DFT (PBEsol) run on Hf2TiC2N in P-3m1 (remark: without LO-TO splitting) finished: highest zone-center phonon frequency = 671 cm-1